Computed values

[DFT-PBEsol] CaNiH3 in Pm-3m: formation energy = -0.55 eV/atom
[r2SCAN+U] MnGa4O8 (manganese gallium oxide) in C2/m: formation energy = -2.09 eV/atom
[DFT (r2SCAN)] KNiCoSe2 in C222: formation energy = -0.63 eV/atom
[r2SCANh] Sr2TiSnO6 (strontium titanium tin oxide) in I4/m: formation energy = -2.97 eV/atom
[r2SCAN+rVV10] TlCuHfS3 in Cmcm: formation energy = -1.17 eV/atom
[DFT (r2SCAN)] hcp Re in P63/mmc: formation energy = 0.00 eV/atom
[r2SCAN+rVV10] Cs2PbHgCl6 (cesium lead mercury chloride) in C2/m: formation energy = -1.64 eV/atom
[DFT (r2SCAN)] Co2O(PO4) in I4_1/amd: formation energy = -1.75 eV/atom
[DFT-PBEsol] LiSb(BO3)2 in P6_3/m: formation energy = -2.06 eV/atom
[rev-vdW-DF2] PdTa2S6 (palladium tantalum sulfide) in C2/m: formation energy = -0.89 eV/atom
[DFT (r2SCAN)] CsMgTaO4 (cesium magnesium tantalum oxide) in P-1: formation energy = -2.85 eV/atom
[DFT-PBE] Cd2CrSbO6 in P21/c: formation energy = -1.38 eV/atom